First-principles data

crystal & space group & system & method & remark & result \\
\hline
NiCs2H4 & I4/mmm, no. 139 & - & MACE-MPA-0 (machine-learned potential) & without LO-TO splitting & top zone-centre optical mode 1908 cm-1 \\
TaPd & P4/nmm & Al substituting for Pd, 1 in 16 & r2SCAN meta-GGA & - & ΔE_sub 0.5 eV \\
ZnCu2Au & I-4m2, no. 119 & - & HSE06 hybrid DFT & doubtful: it includes the strain energy of another functional's geometry & ΔHf -0.2 eV/atom \\
(11-20)-oriented PtB surface & P-3m1, no. 164 & t_film = 9.2 Å & DFT-LDA & - & calculated energy band gap 0.0 eV \\
TaCsSBr4 & C2, no. 5 & - & GGA-PBEsol & - & polycrystalline transverse sound velocity 1.098 km s⁻¹; Debye characteristic temperature from elastic data 114.0 K \\
(0 1 0)-oriented CoZrSi surface & Pnma, no. 62 & t_film = 3.8 Å & HSE06 hybrid DFT & - & electronic density of states near the Fermi level (within about 0.2 eV) 0.494 states/eV per atom \\
Sc2IrO6 & P42/mnm & - & TM & doubtful: it includes the strain energy of another functional's geometry & ΔHf -2.2 eV/atom \\
Sn2S3Te & P1, no. 1 & neutral oxygen interstitial defect, 24-atom host supercell & HSE06+D3(BJ) & - & electronic density of states near the Fermi level (within about 0.4 eV) 0.097 states/eV per atom \\
BiGaPt2Zr2 & I-42d, no. 122 & - & r2SCAN meta-GGA & - & ΔHf -1.0 eV/atom \\
Y2AgGa9 & P4/mmm & neutral H interstitial, 24-atom cell, from the pure elements & GGA-PBEsol & - & defect formation enthalpy ΔHf 0.3 eV \\
Cu2Ni2Co3 & R3m, no. 160 & - & r2SCAN meta-GGA & - & ΔHf 0.0 eV/atom \\
Hf3C2Sn & P63/mmc & neutral C vacancy, 36-atom cell & r2SCAN+SOC & - & electronic density of states near the Fermi level (within about 0.4 eV) 0.317 states/eV per atom \\